| Formula | System | Theory | Remark | Result |
|---|---|---|---|---|
| reaction HCOOH* → CHOH* + O* on Rh(211) precovered with 1.7 hfac per nm² | 1.78 nm² cell, hfac: hexafluoroacetylacetonate | optB88-vdW//rev-vdW-DF2 | the same calculation in rev-vdW-DF2 missed its lab check on clean surfaces' barriers; the search may have missed a lower arrangement of the layer; the clean surface's cell may differ in width | change in transition-state energy from the clean surface, with both energies relative to the gas 0.05 eV |
| the reaction SiH3* → SiH2* + H* on Ni(111) | - | rev-vdW-DF2 | this method missed its lab check | activation barrier relative to the adsorbed reactant 0.03 eV |
| amorphous SiO2 with 4.1 F per nm² | reaction MoCl5 → MoCl4* + Cl* (opening one of the surface's Si-O bonds), 1.45 nm² cell, gas at 10 Pa | transition-state theory on optB88-vdW//r²SCAN+rVV10 | r2SCAN+rVV10 missed its lab check on sticking probabilities; one patch of a glass that a learned potential made; the slab has a lower form; with estimated vibrations | log10 of the first-order rate constant for reaction of the adsorbed species, in s⁻¹, at 250 °C -0.9 |
| bare monoclinic HfO2(-111) | F atom (bonded to 3 Hf of the surface) of reacted F2 (split into 2 × F (on Hf)), coverage 0.76 per nm² | r²SCAN on r²SCAN+rVV10 geometries | other products may be lower | Bader atomic charge q(F) in the electronic ground state -0.77 e; final-state Bader charge of F, including the core-hole charge -0.01 e; Bader electrons gained by the adsorbate upon core-hole creation (overestimates the charge transfer) 0.24 |
| clean Ru(0001) surface | inhibitor layer of diethyl disulfide (bound by Et2S2 → 2 C2H5S*), supercell area 1.57 nm², surface density 0.6 molecules per nm² | r²SCAN+rVV10 | - | surface work function 4.04 eV |
| a-Al2O3 (7.2 OH/nm²) | reaction O-H* + MoCl5 → O-MoCl4* + HCl at a full inhibitor layer of butyltrihydroxysilane (bound by Si(nBu)(OH)3 + OH* → SiC4H11O3* + H2O; 3.6 per nm²), less one molecule per cell,, surface cell area 1.11 nm², p = 10 Pa | transition-state theory on optB88-vdW//r²SCAN+rVV10 | not checked against measurements; an unconfirmed saddle; one patch of a glass that a learned potential made; the reference layer relaxed to a lower form; the slab has a lower form; with estimated vibrations | Arrhenius parameter Ea for the rate constant from the adsorbed state at 400 °C 0.29 eV; log10 of the first-order rate constant for reaction of the adsorbed species, in s⁻¹, at 400 °C 11.0; log10 of the reactive sticking probability at 400 °C 0.0 |
| solid Ti(C8H11)2Cl2 (C8H11 has SMILES Cc1c[c-](C)cc1C) | molecular crystal, space group C2/c, 2 formula units per primitive cell | rev-vdW-DF2 | - | average titanium–chlorine bond length 2.360 angstrom; average titanium–carbon bond length 2.426 angstrom; shortest intermolecular C···H distance 2.57 angstrom; shortest intermolecular Cl···H distance 2.68 angstrom; shortest nonbonded C...C distance between molecules 3.45 angstrom |
| InGaZnO4 (amorphous, low density, 4.75 g/cm³) | Ga atom (bonded to 4 O; 3.34 Å from the defect) at interstitial H (charge +1; as a hydroxyl; nearest metals Ga at 2.4 Å, In at 2.6 Å, Zn at 2.8 Å, Ga at 3.2 Å and Zn at 3.3 Å) | LAK on r²SCAN geometries | such values missed their lab check; a learned potential made the glass | C_Q(⁷¹Ga) 16.7 MHz |